CuNiLaSi (space group P-6m2, hexagonal) by r2SCAN -> volume per atom 18.1 Å3/atom
GaIn4P2Sb3 (space group R3m, rhombohedral), biaxially strained by -2% in the (0001) plane by TM -> E_strain 8.014 meV per atom, mean in-plane stress (negative in compression) -2.168 GPa
Pd3NiRu4P4 (space group P-43m, cubic) by HSE06 -> B0 242 GPa
Ga3SbNAs3 (space group Amm2, orthorhombic) by PET-MAD-S 1.6 (machine-learned potential) -> formation energy 0.05 eV per atom
Cu3Sc2Mg2 (space group R-3m, rhombohedral) by rSCAN -> calculated bandgap energy 0.00 eV
Cd3Hg2S2Te3 (space group Imm2, orthorhombic) by Stillinger-Weber (force field) -> G_Hill 21.13 GPa, isotropic Young's modulus in the Voigt–Reuss–Hill (VRH) scheme 55.27 GPa, Hill-averaged Poisson ratio 0.308, speed of sound (longitudinal, polycrystalline) 3.405 km/s, shear sound speed (polycrystalline) 1.795 km/s, θD^el 192.3 K
SnCd4SiO8 (space group I-4, tetragonal), fixed Zn4SnSiO8 cell by PBEsol -> lowest optical phonon frequency at Γ (imaginary shown as negative) 19.39 cm⁻¹
AlSbO4 (space group P21/c, monoclinic) by r2SCAN (remark: without LO-TO splitting) -> highest Γ-point phonon frequency 823 cm⁻¹
TaRhO4 (space group I41md, tetragonal) by r2SCAN -> calculated bandgap energy 1.33 eV
TaHf3C4 (space group Pmmm, orthorhombic) by r2SCAN -> e-ph coupling constant 0.398, electronic mean free path ℓ at 300 K 10.16 nm
PtSnS4 (space group P-3m1, trigonal) by HSE06+D3(BJ) -> calculated bandgap energy 1.60 eV
BiMgAu (space group F-43m, cubic), at p = 3 GPa by HSE03 -> calculated bandgap energy 0.00 eV